Computed values

* Ru(0001) surface under thermal ALD of Ru with RuH2(PF3)4, NH3 and H2 supplied in turn, doses: 10 Pa for 2 s then 100 Pa for 10 s then 100 Pa for 10 s, with 5 s purges: a mean-field microkinetic model on rev-vdW-DF2 (worse than guessing on published processes) (remark: this model missed its lab check; unlimited, CVD-like growth from an endless supply of gas) net Ru atom uptake per ALD cycle at 300 °C 0.29 atoms/nm², net Ru atom uptake per ALD cycle at 400 °C 0.42 atoms/nm²